Heusler AlScAu2 by r2SCAN + Boltzmann transport (remark: this method missed its lab check; the phonons aren't converged; the lattice has imaginary phonons at 295 K in one or more functionals; the mean free path is too short for Boltzmann transport to be reliable) → electron mean free path at 295 K, ρλ/ρph 2.44 nm, current-weighted electron mean free path at 295 K 2.80 nm
interstitial H at the Σ7 (321)[-111] symmetric tilt grain boundary in CsCl-type RuAl, 3.0 solute atoms per nm² by PBEsol + Landauer transport (remark: the same calculation in r2SCAN missed its lab check on pure metals' clean boundaries; may not be converged) → solute-induced increase in specific grain boundary resistance 0.28 fΩ m², ASR (area-specific resistance) 1.35 fΩ m², mean electron reflectivity 64.9 %, area-normalized Landauer conductance 0.4806 ×10¹⁵ S/m²
isolated system of one neutral neon atom and one neutral palladium atom, spin treatment: unrestricted, state: lowest found by scalar-relativistic r2SCAN → ⟨S²⟩ value at R = 0.5 Å 0.00, ⟨S²⟩ value at R = 0.6 Å 0.24, ⟨S²⟩ value at R = 0.7 Å 0.00, ⟨S²⟩ value at R = 0.8 Å 0.00, ⟨S²⟩ value at R = 0.9 Å 0.00, ⟨S²⟩ value at R = 1 Å 0.00
a shorted capacitor of wurtzite AlN (0001) between IrO2-ended SrIrO3(001) electrodes, 8 cation planes thick, cubic perovskite SrIrO3 strained to fit the film, single domain by r2SCAN+rVV10 (remark: not checked against measurements) → mean out-of-plane polar cation–anion off-centring in the bulk material 0.59 Å
amorphous ternary oxide containing indium and gallium in a mole ratio of 1 to 1, O atom (neighbours In at 2.16 Å (which has 6 O), In at 2.16 Å (6 O), In at 2.22 Å (5 O), In at 2.32 Å (4 O); 3.7 Å from the defect) at an O vacancy (charge 0; the missing O was bonded to 4 In; nearest metals In at 1.7 Å, In at 2.1 Å, In at 2.5 Å, In at 2.6 Å and Ga at 3.8 Å) by r2SCAN (remark: such values missed their lab check; a learned potential made the glass; includes a lasting rearrangement of the glass) → nuclear quadrupole coupling constant C_Q of ¹⁷O 1.58 MHz, EFG tensor asymmetry 0.69
Si(100)-(2×1) slab fully Cl-capped at the dimers, one Cl per dimer atom, etch step (*Si)SiCl3 + Cl(g) → *Si• + SiCl4(g) (Cl• breaking the last Si-Si back bond; once the site has reacted with 2 Cl2), lateral cell area of 1.18 nm² by HSE06-D3(BJ)//r2SCAN+rVV10 (remark: not checked against measurements; includes the strain of a crowded layer; without the halogen atom's spin-orbit coupling) → E_ads of the reactant prior to reaction (more negative = stronger binding) -0.30 eV, ΔE (separated reactants → separated products) -4.20 eV
low-density a-InGaZnO4 model with ρ = 4.75 g·cm⁻³, O atom (bonded to 2 In and 1 Ga; 3.24 Å from the defect) at an O vacancy holding one H (charge -1; as H on metal; the missing O was bonded to 2 In and 1 Zn; nearest metals In at 2.1 Å, In at 2.1 Å, Zn at 2.2 Å, Zn at 2.7 Å and Zn at 3.6 Å) by HSE06 on r2SCAN geometries (remark: such values missed their lab check; a learned potential made the glass; metals trap two of the electrons, and in HSE06 such forms are almost never as stable as charge +1) → nuclear quadrupole coupling constant C_Q of ¹⁷O 6.21 MHz
TiAl (P4/mmm), H migration by the interstitial mechanism, at the highest saddle for diffusion in three dimensions, H next to 2 Al and 1 Ti by r2SCAN (remark: run without spin, though r2SCAN would give the crystal moments) → closest H-Al contact 1.73 Å, closest H-Ti contact 1.83 Å, distance from H to the nearest ideal Al lattice site 1.57 Å, jump length of H 1.71 Å
aqueous [CoCl3(OH)]²⁻, tetrahedral, quartet by ωB97M-V/SMD//B3LYP-D4 with no outer waters → smallest Co–Cl Wiberg bond index (WBI) 0.29, maximum Co–Cl Wiberg bond index 0.30, cobalt–hydroxo Wiberg bond order (WBO) 0.33
wz-AlN with In on 25% of all cation sites, ordered into alternate cation layers along c, no applied stress, Al36In12N48 supercell, polarization reversed uniformly by way of the layered hexagonal phase by HSE06 on r2SCAN+rVV10 geometries (remark: not checked against measurements) → switching barrier Eb 381.4 meV per formula unit
methylated a-SiO2 slab modeling SiOCH, bearing 2.8 Si-CH3 groups and 1.4 OH groups per nm², reaction [C4H12NSi]* + RuCpEt(CO)2 → [C4H12NSi]Ru(C5H5)Et(CO)* + CO (RuCpEt(CO)2 = dicarbonyl(cyclopentadienyl)(ethyl)ruthenium) at a full inhibitor layer of bis(dimethylamino)dimethylsilane (bound by SiMe2(NMe2)2 + H* → SiC4H12N* + C2H7N; 0.7 per nm²), cell footprint 1.45 nm², gas pressure set to 10 Pa by transition-state theory on optB88-vdW//r2SCAN+rVV10 (remark: not checked against measurements; from a constrained structure, not a true saddle; one patch of a glass that a learned potential made; the slab may have a lower form; with estimated vibrations) → log10 of the net rate per site in s⁻¹ at 150 °C, for this reaction in the absence of competing ones -21.6, log10 of the net rate per site in s⁻¹ at 250 °C, for this reaction in the absence of competing ones -17.8, log10 of the net rate per site in s⁻¹ at 350 °C, for this reaction in the absence of competing ones -15.2
β-gallia, Mg_Ga-H_i pair, charge +1, spin 1/2, on the Ga site with 6 O at a mean 2.00 Å, about C1 symmetry, nucleus: Ga with 6 O at 1.93 to 2.11 Å, 2.11 Å from the atom with the most spin by HSE06 (remark: the isotropic part lacks core polarization) → gallium-69 contact hyperfine constant -38.3 MHz, axial hyperfine coupling constant b of ⁶⁹Ga (with A∥ = a + 2b) -0.36 MHz
gas-phase reaction RuCl → Ru + Cl by a collision-limit estimate on ωB97M-V//PBE0-D3(BJ) (remark: not checked against measurements; unsure, as CCSD(T) disagrees; spin-orbit coupling is treated only roughly) → log10(k∞,max/s⁻¹) at 200 °C -25.7, log10(k∞,max/s⁻¹) at 300 °C -18.6, log10(k∞,max/s⁻¹) at 400 °C -13.6
reaction Ti(CH3)(Cp)* → Ti(CH3)* + (Cp)* on Al-terminated Al3Ti(110) by harmonic transition-state theory on r2SCAN+rVV10//rev-vdW-DF2 (remark: the same calculation in rev-vdW-DF2 missed its lab check on barriers; the saddle has no imaginary mode on a rigid slab; a much lower path may exist; DFT didn't follow the whole path) → log10 of the forward rate constant in s⁻¹ at 200 °C -5.8, log10 of the forward rate constant in s⁻¹ at 300 °C -2.2, log10 of the forward rate constant in s⁻¹ at 400 °C 0.3, log10 kb (s⁻¹ per site, unit coverages) at 300 °C 7.7
gas-phase dissociation MoCpH → MoH + Cp by B2GP-PLYP-D3(BJ)//ωB97X-D3(BJ) (remark: not checked against measurements; a ground state's spin is unsure) → bond cleavage energy at 0 K 3.34 eV
β-Si3N4(0001) terminated with 6.0 NH2/nm² and 6.0 NH/nm², etch step (*N)2(*NH)Si(NH2) + HF(g) → (*N)2SiF(NH2)···*NH2 (HF adding across the Si-N back bond (to *NH), with a neighbouring group of the surface as the proton's relay), lateral cell area of 1.50 nm² by transition-state theory on rev-vdW-DF2//r2SCAN+rVV10 (remark: r2SCAN+rVV10 missed its lab check on barriers) → log10 of the rate in s⁻¹ at which a free site reacts over the barrier with the gas at 1 Torr, 250 °C -4.4, log10 of the rate in s⁻¹ at which a free site reacts over the barrier with the gas at 1 Torr, 600 °C -1.8, log10 of the surface reaction rate constant in s⁻¹ at 25 °C, from the adsorbed state -11.0, log10 of the surface reaction rate constant in s⁻¹ at 250 °C, from the adsorbed state -1.0, log10 of the surface reaction rate constant in s⁻¹ at 600 °C, from the adsorbed state 4.4
rutile stannic oxide, v_Sn-H_i pair, charge -2, spin 1/2, about C1 symmetry, nucleus: Sn with 6 O at 1.95 to 2.09 Å, 4.74 Å from the atom with the most spin by PBEsol on HSE06 geometries → Voronoi spin population of the atom 0.000 electrons
clean W(110) surface, methoxo(methyl)bis(methylcyclopentadienyl)hafnium adsorbed on a full inhibitor layer of (dimethylamino)trimethylsilane (bound by SiMe3(NMe2) → SiC5H14N* + ½ H2; 2.0 per nm²), less one molecule per cell,, lateral cell area: 1.48 nm² by r2SCAN+rVV10 (remark: not checked against measurements) → energy of molecular adsorption, with negative values meaning bound -1.98 eV
Ru(0001), with a full layer of H in fcc hollows, reaction MoO2Cl2 → MoO2Cl* + Cl*, 1.01 nm² cell, gas at 10 Pa by transition-state theory on optB88-vdW//r2SCAN+rVV10 (remark: r2SCAN+rVV10 missed its lab check on sticking probabilities; a lower path may exist; another reaction may be faster; the product can fall back, so it assumes a further step that takes 1 s) → log10 of the net rate per site in s⁻¹ at 150 °C, for this reaction in the absence of competing ones -12.5, log10 of the net rate per site in s⁻¹ at 250 °C, for this reaction in the absence of competing ones -12.6, log10 of the net rate per site in s⁻¹ at 350 °C, for this reaction in the absence of competing ones -12.7, log10 of the net rate per site in s⁻¹ at 450 °C, for this reaction in the absence of competing ones -12.7
gaseous Ti(vinyl)(OMe)3, name: trimethoxo(vinyl)titanium by binary-encounter-Bethe (BEB) theory on Hartree-Fock orbitals with an ωB97M-V threshold (remark: not checked against measurements; Hartree-Fock's electronic state may differ from DFT's) → Maxwellian electron-impact ionization rate coefficient at Te = 2 eV 4e-16 m³/s, Maxwellian electron-impact ionization rate coefficient at Te = 3 eV 3.3e-15 m³/s, Maxwellian electron-impact ionization rate coefficient at Te = 5 eV 2.3e-14 m³/s, Maxwellian electron-impact ionization rate coefficient at Te = 10 eV 1.3e-13 m³/s
CH3CHO/Co(0001) adsorption system by detailed balance with unit sticking on rev-vdW-DF2 (remark: this method missed its lab check on binding energies) → log₁₀ of the desorption rate coefficient in s⁻¹ at 200 °C 8.0, log₁₀ of the desorption rate coefficient in s⁻¹ at 300 °C 9.7, log₁₀ of the desorption rate coefficient in s⁻¹ at 400 °C 10.8
clean Mo(110) surface, reaction MoCl5 → MoCl4* + Cl* at a full inhibitor layer of aniline (bound by aniline → C6H6N* + ½ H2; 2.6 per nm²), less one molecule per cell,, cell footprint 1.54 nm², gas pressure set to 10 Pa by transition-state theory on rev-vdW-DF2//r2SCAN+rVV10 (remark: not checked against measurements; an upper limit; with estimated vibrations) → log10 of the net rate per site in s⁻¹ at 250 °C, for this reaction in the absence of competing ones 4.1, log10 of the net rate per site in s⁻¹ at 400 °C, for this reaction in the absence of competing ones 4.1, log10 of the net rate per site in s⁻¹ at 550 °C, for this reaction in the absence of competing ones 4.0
zinc blende Ga0.75Sc0.25N with Y on 4.17% of the cation sites, stress-free, one quasi-random Ga34Sc12Y2N48 cell by HSE06 on r2SCAN+rVV10 geometries (remark: this method missed its lab check) → theoretical energy band gap (counting any defect levels) 3.50 eV
gas-phase reaction [W(OH)5]2 → 2 W(OH)5 by a collision-limit estimate on ωB97M-V//PBE0-D3(BJ) (remark: not checked against measurements; a ground state's spin is unsure) → log10(k∞,max/s⁻¹) at 200 °C 8.3, log10(k∞,max/s⁻¹) at 300 °C 10.4, log10(k∞,max/s⁻¹) at 400 °C 11.9
an O vacancy in a stack of amorphous Al2O3 between Mo(110) electrodes, 2.5 Å from the electrode's outer plane at interface 2, at a site bonded to 2 Al + 1 Mo, 8.9×10¹³ per cm² by PBEsol (remark: one site in one model) → number of electrons donated to the metal gate by the defect, Bader partitioning 0.35
model 2 of the a-SiO2/a-InGaZnO4 interface with a nearby O vacancy and added S, 0.5 Å from interface 2 on the amorphous InGaZnO4 side by HSE06 (remark: one site in one model; shallow levels aren't counted) → stable charge state at the VBM of amorphous InGaZnO4 1 e, thermodynamically stable charge state for EF at the a-InGaZnO4 CBM 0.00 e
PF3* → PF2* + F* on the Si-terminated CoSi2(111) surface by r2SCAN+rVV10//rev-vdW-DF2 (remark: the same calculation in rev-vdW-DF2 missed its lab check) → forward barrier Ea,fwd, referenced to the adsorbed reactant 1.09 eV, TS energy vs. gas-phase reactant -0.60 eV
bare (100) face of MgO, surface Mg atom (bonded to 5 O, and to O of the adsorbate; level with the adsorbate-free surface's top heavy atom; one of 2 alike) beside intact adsorbed H2O2, coverage 0.71 × 10¹⁴ cm⁻² by r2SCAN ΔSCF on r2SCAN+rVV10 geometries → binding energy offset of the magnesium 2p3/2 photoemission peak from the substrate's own peak 0.84 eV, initial-state Mg 2p3/2 chemical shift referenced to the substrate signal 0.60 eV, Mg 2p3/2 final-state shift vs. the substrate line 0.24 eV
reaction Ti(CH3)Cp2* → Ti(CH3)(Cp)* + (Cp)* on Si-terminated C54-TiSi2(111) by harmonic transition-state theory on RPBE//rev-vdW-DF2 (remark: the surface itself rearranges; a much lower path may exist; DFT didn't follow the whole path) → log10 kb (s⁻¹ per site, unit coverages) at 300 °C 4.8
amorphous In-Ga-Zn oxide (In:Ga:Zn = 1:3:2), H atom (neighbours Zn at 1.68 Å (which has 3 O), Ga at 1.73 Å (3 O); nearest O at 2.58 and 2.83 Å) at an O vacancy holding one H (charge 0; as H on metal; the missing O was bonded to 2 Ga and 1 Zn; nearest metals Ga at 1.6 Å, Ga at 1.9 Å, Zn at 2.2 Å, Ga at 3.2 Å and Ga at 3.3 Å) by r2SCAN (remark: not checked against measurements; a learned potential made the glass; this form is never the stable one in HSE06) → ¹H isotropic hyperfine coupling constant 234 MHz, principal hyperfine parameter Aii of ¹H (smallest in magnitude) 229 MHz, ¹H HFCC (intermediate-magnitude principal component) 231 MHz, ¹H hyperfine coupling tensor principal component (largest in magnitude) 244 MHz
isolated system of one neutral silver atom and one neutral tantalum atom, lowest state found, impact parameter b = 0, vs. Ecm by scalar-relativistic CCSD(T) (remark: not checked against measurements; lacks spin-orbit coupling, which matters here) → classical turning point at 1 eV 2.074 Å, classical turning point at 3 eV 1.940 Å, classical turning point at 10 eV 1.705 Å, classical turning point at 30 eV 1.460 Å, classical turning point at 100 eV 1.191 Å
the reaction Ti(NH)I3* → Ti(HI)NI2* on N/Ti-terminated TiN(100) by harmonic transition-state theory on optB88-vdW//rev-vdW-DF2 (remark: the same calculation in rev-vdW-DF2 missed its lab check on barriers; a bond is so stretched that an adsorbate may be little more than its pieces) → decadic logarithm of the backward rate coefficient in s⁻¹ at 300 °C 10.5